a free-standing (010) film of 6 cation layers cut from polar orthorhombic (Pca21) ZrO2, polar axis c, 2×1 cell, bare, doped with 2 Gd for Zr and 1 O vacancy per 54 Å² cell, dopants in the outermost cation layer | PBEsol on r2SCAN+rVV10 geometries (remark: the same calculation in r2SCAN+rVV10 missed its lab check; the doped film is only metastable with the dopants in the middle; includes a rearrangement of a face with the dopants in the middle) | dopant segregation energy relative to the middle of the slab (negative = favorable) 0.186 eV per Gd